r²SCAN run on Sr2Pd4GaGe3 in P-4m2 finished: ρλ along the worst axis = 27.5 ×10⁻¹⁶ Ω m²
r²SCAN run on barium platinum germanide BaPt3Ge2 in C2/m finished: formation enthalpy = -0.70 eV/atom